Within r2SCAN+rVV10, GeTe₃ (space group Pmm2) is found to have a width of hyperbolic range of 0.00 eV and a mean interband ε2 from 800 to 2500 nm of 20.
Within r²SCAN, CaPtSi₂ (space group Cmcm) is found to have an absorption of a small sphere in water (400 to 700 nm) of 16 μm²/μm³ and an absorption of a small sphere in water (700 to 1350 nm) of 7.3 μm²/μm³.
Ag6Zn4Al (space group Cmcm) was studied in r²SCAN, where its resistivity times mean free path along worst axis equals 15.8 ×10⁻¹⁶ Ω m².
CaRhSn (space group Pnma) was studied in r²SCAN, where its field gradient Vzz (Ca) equals 1.28 ×10²¹ V/m², its field gradient's asymmetry (Ca) equals 0.27, its quadrupole coupling size (Ca) equals 1.26 MHz, its highest NQR line (Ca) equals 0.268 MHz, its field gradient Vzz (Rh) equals 5.27 ×10²¹ V/m² and its field gradient's asymmetry (Rh) equals 0.40.
Sr2BeSi2O7 (space group P-421m) was studied in r²SCAN, where its energy above hull equals 2 meV/atom, its cohesive energy equals 6.27 eV/atom and its density equals 3.90 g/cm³.
Within r²SCAN, MnAuGa (space group Immm) is found to have a nearest neighbours (Au–Ga) of 2.53 Å and a nearest neighbours (Mn–Mn) of 2.85 Å.
GaAl(PO4)2 (space group C2) was studied in r²SCAN, where its bulk over shear modulus equals 0.56, its longitudinal sound speed equals 4.32 km/s, its transverse sound speed equals 3.14 km/s, its mean sound speed equals 3.39 km/s, its Debye temperature equals 416 K and its minimum lattice thermal conductivity equals 1.0 W/(m K).
Experiment gives InSe (phase not stated) an electronic permittivity of 4.9 (along c). Within r2SCAN+rVV10 shifted to the HSE06 gap, InSe (space group Pnnm) is found to have a refractive index at long wavelengths of 3.21, an electronic permittivity of 10.3, a refractive index at 589 nm of 4.00, a birefringence at long wavelengths of 0.499, a birefringence at 589 nm of 1.077 and an onset of direct absorption at 1 per μm of 1.86 eV.